First-principles data

Calculations on tetragonal Ta2CoSi2 (space group P4/mbm) with r²SCAN yield a computed band gap of 0.00 eV.
Calculations on orthorhombic Fe5Pt4Pd (space group Pmmm) with r²SCAN yield a computed band gap of 0.00 eV.
Calculations on monoclinic Zr2TaS5Te (space group Cm) (ε_biax = +0.5% in the (001) plane) with vdW-DF2 yield a computed band gap of 0.00 eV.
With HSE06+D3, we obtain for orthorhombic SO2 (space group Aea2) a computed band gap of 4.54 eV.
With r²SCAN, we obtain for tetragonal Ti5MoCo4 (space group P4/mmm) ((001) in-plane biaxial strain of +2.25%, no out-of-plane cell relaxation) a computed band gap of 0.00 eV.
Calculations on monoclinic Mg2TaN3 (space group C2/c) with HSE yield a computed band gap of 2.66 eV.
With HSE, we obtain for V2Pt2Se5Te3 (space group P3m1) a computed band gap of 0.00 eV.
Calculations on monoclinic C34H24Te2 (space group C2/c) with rVV10 yield a computed band gap of 0.51 eV.
Calculations on orthorhombic Mg3Y2Co2 (space group Cmmm) (shear strain of +1.2% between the [100] and [010] directions) with r²SCAN yield a computed band gap of 0.00 eV.
Calculations on orthorhombic HfSn2SiO8 (space group Pmmn) with r²SCAN yield a computed band gap of 2.64 eV.
Calculations on monoclinic Pd8Sn2Bi (space group C2/m) (ε_[100] = +1.6%, uniaxial) with HISS yield a computed band gap of 0.00 eV.
With HISS, we obtain for tetragonal TaPt2Al5 (space group I4/mmm) a computed band gap of 0.00 eV.
Calculations on cubic Sr2MnNbO6 (space group Fm-3m) (input cell with Fm-3m symmetry) with HSE yield a computed band gap of 0.00 eV.
Calculations on rhombohedral FeCo (space group R-3m) with LDA (VWN) yield a computed band gap of 0.00 eV. In experiments on FeCo (phase not stated), the band gap is 0 eV (metallic, no gap).
Calculations on K2Mg2SbBi (space group I-4m2) with GGA-PBEsol yield a computed band gap of 0.84 eV.
Calculations on ZrTa4Mo (space group Amm2) with WC yield a computed band gap of 0.00 eV.
With B3PW91, we obtain for brookite TiO2 a computed band gap of 4.06 eV. Measurements on it find a band gap of 3.2 eV (brookite, approximate).
With HSE, we obtain for rhombohedral Pt4GeTe5 (space group R-3m) (ε_biax = +2.4% in the (11-20) plane) a computed band gap of 0.00 eV.
With rev-vdW-DF2, we obtain for In8Se3 (space group R-3m) a computed band gap of 0.00 eV.
With AM05, we obtain for cubic Ta3VC4 (space group Pm-3m) (uniaxial strain ∥ [001]: +1.6%, transverse dimensions constant) a computed band gap of 0.00 eV.
With r2SCAN0, we obtain for trigonal CdZn7S5Se3 (space group P3m1) a computed band gap of 3.37 eV.
With LDA, we obtain for trigonal Ta3VS6Se2 (space group P3m1) a computed band gap of 0.00 eV.
With HSE, we obtain for monoclinic PbAl2O4 (space group P21/m) (using the CaAl2O4 cell parameters) a computed band gap of 4.07 eV.
Calculations on tetragonal ordered W0.5Mo0.5O3 (space group P4/mmm) (under an applied pressure of 7.5 GPa) with r²SCAN yield a computed band gap of 0.21 eV.
With GGA-PBEsol, we obtain for NaAs3O4I2 (space group Amm2) a computed band gap of 0.47 eV.
With GGA-PBEsol, we obtain for Mn2CoIn (space group F-43m) (+3.6% biaxial strain in the (001) plane) (remark: doubtful) a computed band gap of 0.00 eV.
Calculations on tetragonal Zr5NiZn4 (space group P4/mmm) (ε_biax = +1.6% in the (001) plane) with r²SCAN yield a computed band gap of 0.00 eV.
Calculations on rhombohedral Ca4CdPb2 (space group R-3m) with HSE yield a computed band gap of 0.00 eV.
With r²SCAN, we obtain for orthorhombic ZrTi5Ga2O2 (space group Amm2) (using the Hf5ZrGa2O2 cell parameters) a computed band gap of 0.00 eV.
Calculations on cubic LaB6 (space group Pm-3m) with HSE yield a computed band gap of 0.00 eV.
Calculations on triclinic C14H12F12I2N2 (space group P-1) (under an applied pressure of 2 GPa) with HISS yield a computed band gap of 5.63 eV.
Calculations on rhombohedral CaAsO3 (space group R-3) with PBEsol+D3(BJ) yield a computed band gap of 1.33 eV.